cubic Dy-La-Cd-Zn compound DyLaCdZn [F-43m] | DFT-LDA | volume per atom 24.7 A^3/atom
elpasolite cesium silver indium chloride, selenium substitutional on chlorine (Se(Cl)), dopant: Se, 16.7% | PBE+D3 | net spin magnetization integrated over the cell 0.979 μ_B | largest on-site spin moment 0.846 μ_B